First-principles data

Formula, Space group, Case, Functional, Result, measured
RhNi3Sm4, "Pmm2, no. 25", -, r2SCAN, electrical resistivity due to phonon scattering at 300 K in the direction of highest conductivity (r²SCAN plus any spin-orbit coupling correction) 28.94 μΩ cm, -
BaCaTi2O6, I4mm, -, r2SCAN+rVV10, theoretical Eg 2.43 eV, -
Au2SrGeSe4, "I222, no. 23", -, r2SCAN, volume 27.4 Å³ per atom, -
Sc3Ge4, Cmcm, -, r2SCAN, CIELAB a* − b* 2.9, -
SnNi2Y2(001), "Immm, no. 71", spin-paired calculation, PBEsol, surface energy per unit area 1.31 J/m^2, -
FeLi2SiO4, "Pmn2_1, no. 31", -, r2SCAN, "e33,max 1.16 C/m²; maximum longitudinal piezoelectric strain coefficient 12.1 pC/N; largest shear piezoelectric strain constant 15.69 pC/N; hydrostatic charge constant (dh) 2.7 pC/N; lowest principal piezoelectric d coefficient (E ∥ polar axis) -5.8 pC/N; maximum e31,f 1.06 C/m²", -
Sc2O, I41/amd, -, "Meep, on r2SCAN", wire-grid PER at 193 nm 8.0 dB; optical transmission through the wire-grid polarizer (WGP) at 193 nm 21 %, -
Cr3Si-type AlMo3, -, -, r2SCAN, ρ_calc 8.64 g/cc; formation energy ΔEcp relative to the most competing phases -131 meV/atom; E_coh per atom 5.37 eV atom⁻¹; D(EF) 0.43 per eV per atom, density 8.2 g/cm³